Simulation summary

| crystal | symmetry | case | method | remark | result |
|---|---|---|---|---|---|
| O vacancy with added H near the interface of HfO2/SiO2 on Si0.75Ge0.25(001) strained to Si | - | 0.1 Å inside the amorphous SiO₂ layer, measured from interface 1 with the upper (001) face of Si₀.₇₅Ge₀.₂₅ | HSE | one site in one model; a metastable level; this method missed its lab check | E(+1/0) − E_V, with E_V of Si₀.₇₅Ge₀.₂₅ 0.65 eV; E(0/-1) − E_V, with E_V of Si₀.₇₅Ge₀.₂₅ 0.57 eV |
| amorphous InGaZnO4 of low density (5.53 g/cm³) | - | O atom (bonded to 2 In and 1 Ga; 2.64 Å from the defect) at interstitial H (charge -1; as H on metal; nearest metals Zn at 1.7 Å, In at 1.9 Å, Zn at 2.9 Å, In at 2.9 Å and In at 3.4 Å) | r²SCAN | such values missed their lab check; a learned potential made the glass; usually not the lowest form at this charge | ¹⁷O C_Q 5.60 MHz; EFG asymmetry parameter η 0.12 |
| aqueous [Au(NH3)(OH)] | - | linear, singlet | B3LYP-D4/C-PCM with no outer waters | - | r(Au–NH₃) 2.066 Å; Au–OH distance 2.015 Å |
| α-cristobalite SiO2(101) with 4.9 single silanols per nm² | - | band of the Hf-N stretch of NH bonded to Hf and N (mixed with the skeletal bend at NH bonded to Hf and N; one mode per cell) at the reacting site after the step O-HfCl3* + N2H4 → O-HfCl2(NHNH2)* + HCl (earlier: HfCl4 binds at O-H and loses Cl as HCl), 1.6 nm² cell | rev-vdW-DF2 | the product may have lower forms | mean length of the bonds involved in the stretch 2.084 Å |
| O-deficient site (V_O) with added N close to the a-HfO₂/a-InGaZn₄O₇ interface | - | 1.0 Å into the a-HfO₂ from interface 1 | r²SCAN | one site in one model; a metastable level in HSE06; the glass itself may hold the carrier; the same calculation in HSE06 missed its lab check | 0/-1 CTL referenced to the VBM of amorphous InGaZn₄O₇ 1.27 eV |
| ceria (CeO₂) | - | tantalum at the cerium position (TaCe) | HSE | this charge state isn't settled | minimum Ta–O interatomic distance in charge state +2 1.92 Å; Ta displacement from the ideal lattice site, charge state +2 0.28 Å; minimum Ta–O interatomic distance in charge state +1 1.92 Å; Ta displacement from the ideal lattice site, charge state +1 0.02 Å; minimum Ta–O interatomic distance in charge state 0 1.91 Å; Ta displacement from the ideal lattice site, charge state 0 0.00 Å |
| rutile (TiO₂) | - | magnesium at the titanium position (MgTi) | r2SCAN with HSE06 band edges | the host's gap is unsure; the carriers probably lie mostly on the host's atoms | charge-state transition level (2−/0) referenced to the VBM 0.18 eV; charge-state transition level (2−/0) under the CBM 3.19 eV |
| amorphous WO3 with 4.1 OH per nm² (a model of tungsten's native oxide) | - | MoO2Cl2 adsorbed, 1.46 nm² cell | r2SCAN+rVV10 | one patch of a glass that a learned potential made | closest approach of the molecule's Mo to any surface O atom 2.43 Å; closest approach of the molecule's Cl to any surface H atom 2.55 Å; net Bader charge on the adsorbed molecule 0.00 e |
| gas-phase dissociation PCl2(NEtMe)⁻ → PCl(NEtMe) + Cl⁻ | - | - | ωB97M-V//ωB97X-D3(BJ) | not checked against measurements | reaction energy for dissociation at 0 K 0.74 eV |
| monoclinic HfO₂(1̄11) fluorinated to 18.3 F atoms/nm² | - | surface Hf atom (bonded to 4 O and 4 F; 2.4 Å below the adsorbate-free surface's top heavy atom) beside reacted AlMe3 (split into CH3Al (on F) and C2H6 (with no bond to the surface)), surface concentration Γ = 0.76 nm⁻² | r2SCAN on r2SCAN+rVV10 geometries | the surface is metastable, as it has a lower form; other products may be lower | Bader effective charge of hafnium in the ground state 2.27 e |
| orthorhombic SnNiLa | Pnma | structure optimized with r2SCAN, axes chosen so that a > c > b | r2SCAN + Boltzmann transport with a constant mean free path | this method missed its lab check; the bands' parts of the mean Hall coefficient nearly cancel, so unequal scattering could change even its sign | low-field ordinary Hall constant at 295 K for a field applied along the a direction (positive if hole-like) 4.91 ×10⁻¹⁰ m³/C; ordinary low-field Hall coefficient R_H for B ∥ b at 295 K (negative for electrons) 3.34 ×10⁻¹⁰ m³/C; R_H (ordinary, B → 0, B ∥ c, T = 295 K, negative if electron-like) 0.508 ×10⁻¹⁰ m³/C; directional mean of the ordinary Hall coefficient for ω_cτ ≪ 1 at 295 K (R_H < 0 for electrons) 2.92 ×10⁻¹⁰ m³/C |
| beta-Si₃N₄ | - | vacancy–germanium complex (VN–GeSi), N site, CN = 3 (Si), d_avg = 1.73 Å, M = 0 μB (q = +1), 1 μB (q = 0), metastable at q = +1 | HISS | - | mass-weighted displacement ΔQ between charge states +1 and 0 2.63 amu^½ Å; peak atomic displacement for the +1/0 charge-state pair 0.37 Å |
| a 5-atom In cluster on bare α-Al2O3(0001) | - | lowest heaped or upright form | r2SCAN+rVV10 | - | shortest In-In internuclear distance in the cluster 2.97 Å; closest contact with a surface O atom 2.28 Å; sum of the Bader charges of the cluster atoms 1.05 e; net spin magnetization of the cluster by Hirshfeld partitioning 0.6 μB; adhesion energy relative to the free cluster frozen in its supported geometry (positive = bound) 4.22 eV |
| *AlI₂ → *AlI + *I on Al₃Ti(110) (Al-terminated) | - | - | harmonic transition-state theory on r2SCAN+rVV10//rev-vdW-DF2 | the same calculation in rev-vdW-DF2 missed its lab check on barriers | log10 of the rate constant of the forward reaction in s⁻¹ at 200 °C 9.6; log10 of the rate constant of the forward reaction in s⁻¹ at 300 °C 10.1; log10 of the rate constant of the forward reaction in s⁻¹ at 400 °C 10.5; log10 k_b (s⁻¹ per site, unit coverages) at 300 °C 12.5 |
| AlMe3 adsorbed on hydroxylated tetragonal SrTiO3(001), SrO-ended, with 3.3 OH that bridge two Sr and 3.3 lattice OH per nm² | - | coverage 0.83 per nm², intact | r2SCAN+rVV10 | not checked against measurements; the real surface's reconstruction is left out; counts from the monomer, though the vapour can be largely dimers; the surface is metastable, as it has a lower form; a bond of the surface opens | adsorbate binding energy E_b (more negative = stronger binding) -2.63 eV |
| amorphous In-Ga-Zn oxide (In:Ga:Zn = 5:1:6) | - | O atom (bonded to 2 In, 1 Ga and 1 Zn at 1.87 to 2.26 Å), defect-free, quenched sample 2 | HSE06 on r2SCAN geometries | such values missed their lab check; a learned potential made the glass | ¹⁷O C_Q -2.21 MHz |
| reaction cyclo[CH(SiCl3)CHCHCHCH]* → (Cp)* + SiCl3* on Ni/Si-terminated NiSi(010) (axes b < a < c) | - | - | harmonic transition-state theory on r2SCAN+rVV10//rev-vdW-DF2 | the same calculation in rev-vdW-DF2 missed its lab check on barriers | log10 of the rate constant of the forward reaction in s⁻¹ at 200 °C -7.6; log10 of the rate constant of the forward reaction in s⁻¹ at 300 °C -3.8; log10 of the rate constant of the forward reaction in s⁻¹ at 400 °C -1.2; log10 k_b (s⁻¹ per site, unit coverages) at 300 °C -8.8; log10 of the reactive sticking coefficient at 300 °C -0.3 |
| otherwise H-passivated Si(111) surface | - | reaction SiH3Cl(g) → SiH2Cl* + H* (dissociative adsorption) at two neighbouring top atoms (bare Si and bare Si), surface supercell of 1.15 nm² | transition-state theory on rev-vdW-DF2//r2SCAN+rVV10 | r2SCAN+rVV10 missed its lab check on barriers | log rate (base 10, s⁻¹ per free site) with the gas at 1 Torr as the initial state, at 600 °C 4.5; log rate (base 10, s⁻¹ per free site) with the gas at 1 Torr as the initial state, at 800 °C 4.3; log rate (base 10, s⁻¹ per free site) with the gas at 1 Torr as the initial state, at 1000 °C 4.1 |
| breaking of the Si-O bond in a cluster model of SiO₂, Si(OH)₃-OSi(OH)₃, on reaction with H₃PO₄ in the aqueous phase | - | 3 additional explicit H₂O, etchant at 1 mol L⁻¹, associative reaction path | r2SCAN-D4/SMD//B3LYP-D4 | this method missed its lab check; the change with temperature is unreliable | log10 of the Eyring rate constant per bond (s⁻¹) at 80 °C and 1 M etchant 1.1; log10 of the Eyring rate constant per bond (s⁻¹) at 160 °C and 1 M etchant 1.2 |
| Ag(111) with 0.9 Br per nm² on its terrace | - | etch step *AgBr + *Br → AgBr2(g) (the Ag is an adatom, and takes Br from the terrace), 1.15 nm² cell | r2SCAN+rVV10 | - | interatomic Ag-Br distance in the activated complex (bond made by the reaction) 3.45 Å; length of the shortest of 3 scissile Ag-Br bonds in the transition-state geometry 2.75 Å; length of the longest of 3 scissile Ag-Br bonds in the transition-state geometry 2.82 Å; lower bound for the TS imaginary mode (magnitude) 31 cm^-1 |
| cubic MgO | Fm3̄m | slip by 1/2[1-10] on (111) | r²SCAN | - | modulus of the Burgers vector for this slip 2.973 Å |
| bare Ru(0001) | - | pentakis(dimethylamido)tantalum adsorbed on a full inhibitor layer of bis(dimethylamino)dimethylsilane (bound by SiMe2(NMe2)2 → SiC6H17N2* + ½ H2; 1.9 per nm²), 1.57 nm² cell | r2SCAN+rVV10 | - | minimum molecule–inhibitor H–H distance 1.99 Å; height of the precursor Ta atom above the topmost heavy atom of the undisturbed layer 2.7 Å; net Bader charge on the adsorbed molecule 0.00 e |
| 2H-WSe₂ | - | germanium at the selenium position (GeSe), optimal growth conditions for doping, Ge at 0 eV and Se at -0.92 eV on a chemical-potential scale where the pure elements are 0 | r2SCAN+rVV10 with HSE06 band edges | the defect may not keep this charge in a larger cell; not checked against measurements | E_f(q = +2, E_F = E_VBM) 2.91 eV; E_f(q = +1, E_F = E_VBM) 2.51 eV |
| diffusion of the Si vacancy along the coincidence interface of tetragonal MoSi2(110) with N-terminated WC-type TaN(0001) | - | matched at 4:9 surface cells, rotated by 0.1°, TaN strained by 2.8% and 2.5% | RPBE | the same calculation in r2SCAN missed its lab check; an idealized interface | energy of the defect at the boundary minus that of the same defect in bulk MoSi₂ -1.60 eV |